Calculated properties

low quartz (O2Si), P dopant on a Si site neighboring an O-site vacancy (PSi–VO), charge 0, spin 1/2, about C1 symmetry, nucleus: O with 1 P at 1.60 Å and 1 Si at 1.63 Å, 3.13 Å from the atom with the most spin | DD-PBE0 on HSE06 geometries | isotropic ¹⁷O hyperfine constant A_iso 10.7 MHz | electron–nuclear dipolar coupling constant T for ¹⁷O (A∥ = A_iso + 2T) -3.22 MHz | ¹⁷O quadrupolar coupling constant CQ -7.52 MHz | Voronoi atomic spin population ρ 0.012 electrons
the reaction CH3CHC(O)CHCCC* → CH2CHC(O)CHCCC* + H* on Ir(211) | harmonic transition-state theory on RPBE//rev-vdW-DF2 | log10(k1/s⁻¹), forward step, T = 200 °C 5.7 | log10(k1/s⁻¹), forward step, T = 300 °C 6.9 | log10(k1/s⁻¹), forward step, T = 400 °C 7.8 | log10 of the backward rate constant in site⁻¹ s⁻¹ at 300 °C and unit coverages 3.9
low-density amorphous structure of InGaZnO4 at 5.24 grams per cubic centimetre, O atom (bonded to 2 In and 1 Ga at 1.89 to 2.40 Å), melt-quench model no. 1, without defects | r²SCAN with semicore states (remark: such values missed their lab check; a learned potential made the glass) | ¹⁷O quadrupole coupling C_Q (eQV_zz/h) -2.93 MHz
a-InGaZnO (In:Ga:Zn = 1:1:4), Ga atom (with a share of the trapped electrons; neighbours O at 1.86, 1.88 and 1.93 Å; nearest metal Zn at 2.65 Å; 1.47 Å from the defect) at an O vacancy (charge 0; the missing O was bonded to 1 Ga and 2 Zn; nearest metals Ga at 1.5 Å, Zn at 1.7 Å, Zn at 1.7 Å, Zn at 3.4 Å and Zn at 3.4 Å) | LAK on r²SCAN geometries (remark: such values missed their lab check; a learned potential made the glass) | ⁷¹Ga quadrupolar coupling constant C_Q -13.0 MHz | EFG asymmetry parameter η 0.66
a-InGaZnO (In:Ga:Zn = 5:1:6), O atom (bonded to 3 Zn; 2.78 Å from the defect) at an O vacancy (charge 0; the missing O was bonded to 2 In and 2 Zn; nearest metals In at 1.6 Å, Zn at 1.8 Å, Zn at 2.1 Å, In at 2.3 Å and Ga at 3.7 Å) | DFT (r2SCAN) (remark: such values missed their lab check; a learned potential made the glass; the sign means little, as η is near 1) | ¹⁷O quadrupole coupling C_Q (eQV_zz/h) -2.93 MHz | EFG asymmetry parameter η 0.93
CoSi2 (space group No. 225), unsupported (111) film with a thickness of 3.07 nm, made, 30 atomic layers thick, terminated on each side by Si 0.77 Å above the next Co plane before relaxation, ordered top-side H adsorption at 8.2×10¹⁴ atoms/cm², [10-1] transport at 300 K, resolved by projection onto atom-centered spheres | DFT (r2SCAN) | fraction of the ballistic conductance carried by layer 30 from the top (Si) 2.0 %
gas-phase reaction Co(CO)4 → Co(CO)3 + CO | a collision-limit estimate on ωB97M-V//PBE0-D3(BJ) with Lindemann falloff (remark: not checked against measurements; unsure, as CCSD(T) disagrees) | decadic logarithm of the maximum rate coefficient in s⁻¹ at 300 °C in 100 Pa of N2 5.0
diamond cubic Si (space group No. 227), substitutional Ge dopant neighboring a substitutional Se dopant (GeSi–SeSi), charge 0, atom: Ge with 3 Si at 2.36 to 2.37 Å and 1 Se at 2.68 Å, part of the defect | PBEsol ΔSCF on r²SCAN geometries (remark: such values missed their lab check; one k-point can split like atoms by about 0.3 eV; less sure, as charge may have moved towards the hole) | Ge 2p XPS chemical shift vs. Ge on the Si site (q = 0) -0.06 eV
a-InGaZnO (In:Ga:Zn = 10:1:1), In atom (neighbours O at 2.08, 2.11, 2.21 and 2.39 Å; H at 1.80 Å; nearest metal Ga at 3.29 Å; 1.8 Å from the defect) at interstitial H (charge -1; as H on metal; nearest metals In at 1.8 Å, In at 2.7 Å, In at 2.7 Å, In at 3.1 Å and In at 3.1 Å) | HSE06 ΔSCF on r²SCAN geometries (remark: not checked against measurements; a learned potential made the glass; usually not the lowest form at this charge; without the cell's charged background, about 0.2 eV higher per unit of positive charge) | indium 3d core-level binding energy minus its mean value in the film without defects -0.06 eV
Si40O40N18C10H14 model of amorphous SiOCN with 11 at.% hydrogen, one Cl2 molecule, at rest in the lowest-energy site of one cell, centered 3.14 Å from the nearest atom of the pristine glass, shortest contact Cl–N 2.52 Å | r²SCAN+rVV10 (remark: the glass is a bond-switching model; for the intact gas, which may also react with the glass) | QTAIM charge of the molecule -0.16 e | bond length of the molecule 2.063 Å | largest atomic displacement u_max (glass atoms only) 0.35 Å | deformation energy of the glass 0.08 eV
BuSH adsorbed on fluorinated monoclinic HfO2(-111), with 18.3 F per nm², coverage 0.76 per nm², intact | RPBE-D3//r²SCAN+rVV10 (remark: not checked against measurements; the surface is metastable, as it has a lower form; a bond of the surface opens) | E_slab+ads − E_slab − E_ads,free -0.72 eV
reaction SiF4(g) + e⁻ → SiF3⁺(g) + F(g) + 2e⁻ | PBE0-D3(BJ)//ωB97X-D3(BJ) (remark: not checked against measurements) | thermochemical threshold at 0 K 15.98 eV
a-SiCN:H with 39 at.% H (modeled as Si36N22C28H54), reaction Si-C + NH3 → Si-NH2 + H-C of one molecule with one Si-C bond, scissile bond of 1.92 Å chosen to give a low-energy transition structure, attacked Si center bearing 2 N and 2 C, departing C bearing 1 H and 3 Si, angled 93°, 102° and 146° from that bond | r²SCAN+rVV10 (remark: this method missed its lab check on reaction energies; the glass is a bond-switching model) | Gibbs energy of reaction ΔrG (25 °C, all partial pressures 1 bar) -0.01 eV | Gibbs energy of reaction ΔrG (400 °C, all partial pressures 1 bar) 0.60 eV | Gibbs energy of reaction ΔrG (900 °C, all partial pressures 1 bar) 1.37 eV
monoclinic O2Zr, Si dopant on a Zr site (SiZr), charge +1, spin 1/2, about C1 symmetry, nucleus: Zr with 7 O at 2.03 to 2.29 Å, 2.12 Å from the atom with the most spin | hybrid DFT (HSE06) (remark: the isotropic part is numerically unsure by about 3 MHz; the isotropic part lacks core polarization) | ⁹¹Zr Fermi contact term A_iso 10.6 MHz
gas-phase dissociation PhSH → C6H5S (SMILES [S]c1ccccc1) + H, parent molecule: benzenethiol | r²SCAN-D4//ωB97X-D3(BJ) (remark: not checked against measurements) | bond dissociation energy at 0 K 3.27 eV
dissociative ionization of gaseous LiF by electron impact to form Li⁺ + F + 2 e⁻ | ωB97M-V//ωB97X-D3(BJ) (remark: not checked against measurements) | thermochemical threshold at 0 K 11.24 eV